First-principles data

Compound; Symmetry; Case; Functional; Result
CrCoSi2; P21; -; r²SCAN; enthalpy of formation -0.3 eV/atom
orthorhombic TiSnO4; Pbcn, No. 60; -; HSE06; "calculated smallest direct band-gap energy Eg,dir 4.32 eV; calculated E_gap with SO coupling 4.18 eV"
orthorhombic Hf2SnO6; Pbcn, No. 60; -; r²SCAN; V/N 12 A^3/atom
ZrMo2C3; P63/mmc; -; LDA; V/N 11 A^3/atom
monoclinic HfTa3Ir4Ge4H; Cm, No. 8; spin-paired calculation; r²SCAN; V/N 17 A^3/atom
orthorhombic W3MoNi4Pd4; Pmmm, No. 47; -; r²SCAN; net spin moment 0.0 μB/atom
(110) tetragonal Ti3Fe9Al4 surface; P4/mmm, No. 123; -; r²SCAN; surface energy σ 2.0 J/m2
orthorhombic Li2NiTeO6; Pnn2, No. 34; -; r2SCAN+rVV10; "mass per unit volume 5.16 g/cm^3; decomposition energy ΔEd (compound minus competing phases) 14 meV per atom; E_coh per atom 4.26 eV/atom"